Crystal  Space group  System  Method  Lowest zone-centre optic mode frequency (negative when imaginary) [1/cm]
Cu2HgBrCl2I  P1  +1.6% biaxial strain in the (001) plane  HSE  31.97